Simulation summary

[DFT (r2SCAN)] V5Sn in Cmmm: formation energy from the elements = -0.06 eV per atom
[DFT (r2SCAN)] Ni7Ge4 in Cmcm: magnetization M = 0.00 μB/atom
[r2SCAN+U] La2MgNiO6 in R-3: shear modulus μ = 76 GPa, Young's modulus = 199 GPa
[DFT (r2SCAN)] CdIn2GeAs4 in I-4: mass density = 5.51 g/cm³, formation energy with respect to competing phases = 20 meV per atom, cohesion energy = 2.90 eV per atom, electronic DOS g(EF) = 0.00 per eV per atom